{"compound": "Ti2V2Ir(110)", "space_group": "I4/mmm", "system": "6.4 Å film", "method": "SevenNet-l3i5 (machine-learned potential)", "surface energy [J/m2]": 1.67}
{"compound": "GeBi2Te4", "space_group": "R-3m", "system": "substitutional Cd on the Bi site (Cd(Bi)), 1 in 8", "method": "HSE", "computed widest gap near the Fermi level [eV]": 1.072, "computed gap between filled and empty levels [eV]": 0.000, "lab value": "undoped GeBi2Te4 (R-3m): band gap 0.18 eV"}
{"compound": "SrHOI", "space_group": "P63mc", "method": "r²SCAN+D4", "hole mass (harmonic mean over directions) [m_e]": 0.879}
{"compound": "ordered CdS0.6Te0.4", "space_group": "Cm", "system": "neutral missing S atom (V(S)) (site 2 of 3), 30-atom cell", "method": "vdW-DF3-opt2", "computed widest gap near the Fermi level [eV]": 1.007, "computed gap between filled and empty levels [eV]": 1.007, "lab value": "CdS0.6Te0.4 (alloy): optical gap 1.54 eV (film, direct allowed transition, Tauc plot)"}